Simulation summary

r²SCAN run on Hf2InC MAX phase (space group P63/mmc) finished: cell volume per atom = 18 Å^3/atom
PET-OMAD-S (machine-learned potential) run on AlGa₃SbAs₃ (space group Cm) (remark: without LO-TO splitting) finished: highest phonon wavenumber at q = 0 (without LO–TO splitting) = 335 1/cm